Calculated properties

trigonal CuAuAgIn2 in P3m1, No. 156
functional: MACE-MPA-0 (machine-learned potential)
E_form: -0.04 eV atom⁻¹